Simulation summary

* YVO4 (I41/amd), F on O's site, in the growth that favours it most: r²SCAN with HSE06 band edges (remark: further charges may be stable) formation energy with Fermi level in mid gap -0.08 eV
* Ba2CaRh (Immm): r²SCAN+rVV10 exfoliation energy 31.2 meV/Å², exfoliation energy 200 meV/atom, layer states at Fermi level 0.27 per eV per atom, layer work function 2.18 eV, layer thickness between outermost nuclei 4.04 Å